DFT results

Formula  Method  Crystal density [g/cc]  Average nearest-neighbor distance [Å]  Cell length a [Å]  Average distance from the Zn site to its 4 nearest neighbors [Å]
half-Heusler NiZnSb  GGA-PBEsol  8.123  2.537  5.858  2.537